DFT-r2SCAN predicts that the H_O defect, a single H in place of O, in a-InGaZnO4 (+1 charge state, H–Ga and H–Zn bond lengths 1.79 and 1.88 Å, shortest H···O distance 2.63 Å) (remark: a learned potential made the glass; this method's wavenumbers just missed their lab check) has a highest H vibrational frequency in the harmonic approximation of 1171 1/cm and a Bader atomic charge of H of -0.51 e.